DFT results

| compound | symmetry | method | result |
|---|---|---|---|
| Mg<sub>2</sub>IrAl<sub>3</sub> | P6<sub>3</sub>/mmc, hexagonal | GGA-PBEsol | c<sub>33</sub> 220.6 GPa; c<sub>44</sub> 59.14 GPa; Poisson's ratio ν<sub>H</sub> in the Hill approximation 0.282; aggregate compressional wave velocity V<sub>P</sub> 5.721 km/s; v<sub>t</sub> (polycrystal) 3.153 km/s; θ<sub>D</sub>^el 410.3 K |
| Rh<sub>2</sub>Ga<sub>2</sub>Sn | P-3m1, trigonal | HSE | c<sub>33</sub> 263.2 GPa; c<sub>44</sub> 30.35 GPa; Poisson's ratio ν<sub>H</sub> in the Hill approximation 0.358; aggregate compressional wave velocity V<sub>P</sub> 4.841 km/s; v<sub>t</sub> (polycrystal) 2.277 km/s; θ<sub>D</sub>^el 297.9 K |
| TiTaNb<sub>2</sub>N<sub>4</sub> | P4mm, tetragonal | GGA-PBEsol | c<sub>33</sub> 558.3 GPa; c<sub>44</sub> 111.2 GPa; Poisson's ratio ν<sub>H</sub> in the Hill approximation 0.295; aggregate compressional wave velocity V<sub>P</sub> 7.511 km/s; v<sub>t</sub> (polycrystal) 4.049 km/s; θ<sub>D</sub>^el 619.9 K |
| Na<sub>2</sub>Cd<sub>2</sub>F<sub>4</sub>BrCl | I4mm, tetragonal | GGA-PBEsol | c<sub>33</sub> 45.41 GPa; c<sub>44</sub> 3.89 GPa; Poisson's ratio ν<sub>H</sub> in the Hill approximation 0.374; aggregate compressional wave velocity V<sub>P</sub> 3.355 km/s; v<sub>t</sub> (polycrystal) 1.505 km/s; θ<sub>D</sub>^el 187.0 K |
| TiNb<sub>4</sub> | R-3m, rhombohedral | GGA-PBEsol | c<sub>33</sub> 217.3 GPa; c<sub>44</sub> 39.68 GPa; directionally averaged bare plasma frequency 5.792 eV; Drude plasma frequency for light polarized in the basal plane 5.931 eV; unscreened plasma frequency along c 5.503 eV; ρ × λ (directional average) 6.106 10⁻¹⁶ Ω m² |
| BaMnGa<sub>2</sub>Ge | P4/mmm, tetragonal | WC | c<sub>33</sub> 218.9 GPa; c<sub>44</sub> 35.29 GPa; Poisson's ratio ν<sub>H</sub> in the Hill approximation 0.231; aggregate compressional wave velocity V<sub>P</sub> 4.816 km/s; v<sub>t</sub> (polycrystal) 2.849 km/s; θ<sub>D</sub>^el 342.6 K |
| PtPdSi | P4/nmm | GGA-PBEsol | c<sub>33</sub> 397.0 GPa; c<sub>44</sub> 33.40 GPa; directionally averaged bare plasma frequency 3.395 eV; Drude plasma frequency for light polarized in the basal plane 3.568 eV; unscreened plasma frequency along c 3.020 eV; ρ × λ (directional average) 33.62 10⁻¹⁶ Ω m² |
| Y<sub>2</sub>Sc<sub>2</sub>CAs<sub>2</sub> | I4/mmm, tetragonal | GGA-PBEsol | c<sub>33</sub> 202.6 GPa; c<sub>44</sub> 37.75 GPa; Poisson's ratio ν<sub>H</sub> in the Hill approximation 0.249; aggregate compressional wave velocity V<sub>P</sub> 5.818 km/s; v<sub>t</sub> (polycrystal) 3.363 km/s; θ<sub>D</sub>^el 412.4 K |